Simulation summary

At the DFT-HSE06 level, an arsenic-for-nitrogen substitution in rhombohedral manganese carbodiimide (R-3m) (substituted fraction x = 1/16) (remark: doubtful: it includes the strain energy of another functional's geometry) shows a substitutional energy of 3.51 eV.
At the r2SCAN+rVV10 level, the (100) surface of RbBaBr3 (Pmmn) (12.2 Å film) shows a surface energy per unit area of 0.31 J/m².
According to DFT-PBEsol, tetragonal ordered Ba1.5Sr1.5LaIn4 (I4/mmm) has a bulk elastic modulus of 33 GPa.
At the MACE-MPA-0 (machine-learned potential) level, a neutral Zr vacancy (site 1 of 2) in Zr2TiGeO8 (P1) (36-atom cell, from the pure elements) shows an energy of formation of 12.81 eV.
According to DFT-HSE06, a lead-for-indium substitution in rhombohedral ordered MgIn1.5Ga0.5O4 (R-3m) (substituted fraction x = 1/12) has a theoretical largest eigenvalue gap in the neighborhood of the Fermi level of 2.017 eV, a theoretical gap between the highest occupied and lowest unoccupied levels of 0.611 eV, a net spin magnetization integrated over the cell of 1 μ_B and a maximum atom-resolved spin moment of 0.203 μ_B.
At the BEEF-vdW level, an indium-for-germanium substitution (site 3 of 3) in orthorhombic ZnPt3Sr2Ge4 (C222) (substituted fraction x = 1/12) shows an electronic density of states near the Fermi level (within about 0.4 eV) of 0.422 states/eV per atom.
According to DFT-r2SCAN, triclinic In2Ag4B2PSe7 (P1) (distant dopant pair) has a lattice parameter a of 8.309 Å, a lattice parameter b of 8.284 Å, a cell parameter along the c axis of 12.24 Å and a minimum P–P separation of 3.930 Å.
According to DFT-HSE06, Ti4Mo3 (C2/m) (remark: doubtful: it includes the strain energy of another functional's geometry) has an enthalpy of formation of -0.07 eV/atom.
According to DFT-PBEsol, triclinic ordered CdSn0.5Ge0.5P0.5Sb1.5 (P1) has a mean atomic volume of 30.1 Å³/atom.
According to DFT-r2SCAN, a (001)-oriented orthorhombic potassium permanganate surface (Pnma) (thickness t = 7.4 Å) has a conduction band minimum below the vacuum level of 5.60 eV.
According to PBEsol+SOC, a zinc-for-aluminum substitution in cubic AlIr7 (Fm-3m) (substituted fraction x = 1/4) (remark: doubtful) has an electronic density of states near the Fermi level (within about 0.4 eV) of 0.832 states/eV per atom.
According to DFT (LDA), a (100)-oriented orthorhombic Zr3As2 surface (Pnma) (thickness t = 10.5 Å) has a vacuum work function of 4.07 eV.